Computed values

Task: estimate the HSE12 result for Al2In3N2P3(11-20) surface (R3m) (5.7 Å film).
Answer: valence band maximum below the vacuum level 5.89 eV

Task: estimate the PBEsol result for a Ti_Sn center in stannite Ag2S4SnZn (1 in 4).
Answer: substitution energy E_sub -2.27 eV

Q: What does PBEsol give for Ba2PdAu6Si (R-3m)?
A: The lowest q = 0 optical phonon frequency ν_opt (minus sign if imaginary) is 29.20 1/cm.

Task: estimate the HSE06+D3 result for a free-standing 2D crystal of Ag2Cl6Hf (P-31m) (2 layers).
Answer: calculated direct band gap 4.218 eV

Task: estimate the r2SCAN+SOC result for CsS2V(0 0 1) surface (C2/c) (10.3 Å film).
Answer: surface energy 0.54 J/m^2

Task: estimate the PBEsol result for a Cl_O center (site 3 of 5) in MoO4Zn (C2/m) (1 in 16) (remark: doubtful).
Answer: calculated widest band gap in the vicinity of the Fermi level 2.265 eV
As measured, undoped MoO4Zn (wolframite, P2/c) has a band gap of 3.22 eV.

Task: estimate the PBEsol result for a Ra_Rb center in alpha-N3Rb (1 in 8).
Answer: substitution energy E_sub 0.74 eV

Task: estimate the PBEsol result for a Mg_Ge center in hexagonal GeMn3 (P63/mmc) (1 in 6).
Answer: substitution energy E_sub 2.42 eV

Q: What does r2SCAN give for FeTa2V (Pm-3m)?
A: The mean atomic volume is 14.7 Å³ per atom.

Task: estimate the HSE06 result for a Ta_Hf⁰ center in C2HfTa2 (Immm) (35-atom cell, from the pure elements) (remark: doubtful: it includes the strain energy of another functional's geometry).
Answer: defect formation enthalpy ΔHf 0.71 eV

Q: What does LDA give for GaSb2Ti3Zr3 (P-62m)?
A: The density of states N(E) averaged over approximately EF ± 0.4 eV is 0.646 states/eV per atom.

Q: What does HSE06 give for an Ag_Pd center in BaPdSr3 (Pm-3m) (12.5% Ag)?
A: The density of states N(E) averaged over approximately EF ± 0.4 eV is 0.721 states/eV per atom.

Task: estimate the rVV10 result for In7GaSe8 (R3m) (remark: without LO-TO splitting).
Answer: ω_max(Γ) 235 1/cm

Q: What does HSEsol give for InPt2Ti2 (P4/mbm)?
A: The calculated band-gap energy is 0.00 eV.

Task: estimate the r2SCAN result for a V_Cr⁰ center in Ca2CrO6Ta (C2/m) (40-atom cell) (remark: not the ground state).
Answer: M_tot per cell 6 μB and max. atomic spin moment ms 2.048 μB

Task: estimate the LDA result for Al3Au2Hf3Ir(10-10) surface (P-62m) (5.8 Å film).
Answer: vacuum work function 3.50 eV

Task: estimate the PBEsol result for a V_Ge⁰ center in GeInZr4 (P4/mcc) (24-atom cell).
Answer: density of states N(E) averaged over approximately EF ± 0.4 eV 0.965 states/eV per atom

Task: estimate the r2SCAN result for CaRb2SSe3Zn2 (Cm).
Answer: bulk elastic modulus 28 GPa

Q: What does evGW0@r2SCAN give for Ag2CaGeS4 (I222)?
A: The absorption edge at α = 10 μm⁻¹ is 3.483 eV, the power reflection coefficient at 589 nm is 19.78 %, the 589 nm refractive index is 2.602, the optical extinction coefficient at a wavelength of 589 nm is 0.011, the 193 nm refractive index is 2.587 and the optical extinction coefficient at a wavelength of 193 nm is 1.523.

Q: What does HSE06 give for Cl6KRbZr (I-4)?
A: The E_f is -2.12 eV/atom.

Task: estimate the r2SCAN+SOC result for Mo2NbW3(1 1 0) surface (Imma) (8.1 Å film).
Answer: vacuum work function 4.03 eV

Task: estimate the HSE06 result for Pd2RhSn3Y3 (P31m).
Answer: density of states N(E) averaged over approximately EF ± 0.4 eV 0.302 states/eV per atom

Q: What does r2SCAN+rVV10+SOC give for ordered Hf0.5Zr0.5GeAs (P4mm)?
A: The density of states N(E) averaged over approximately EF ± 0.4 eV is 0.304 states/eV per atom.

Q: What does HSEsol give for Au3LaSr(0 0 1) surface (Cmcm) (4.6 Å film)?
A: The vacuum work function is 3.54 eV.